Computed values

We ran r²SCAN+rVV10 on Mo(CO)6 adsorbed on a full inhibitor layer of trimethoxy(phenyl)silane (bound by SiPh(OMe)3 + H* → SiC8H11O2* + CH4O; 2.1 per nm²), less one molecule per cell, on amorphous SiO2 with 4.1 OH per nm² (1.45 nm² cell) (remark: one patch of a glass that a learned potential made; the reference layer relaxed to a lower form; the slab has a lower form) and found that its d_min(O_mol–O_surf) is 2.86 Å, its height of the precursor Mo atom above the topmost heavy atom of the undisturbed layer is -1.4 Å and its net Bader charge of the adsorbed molecule is -0.03 e.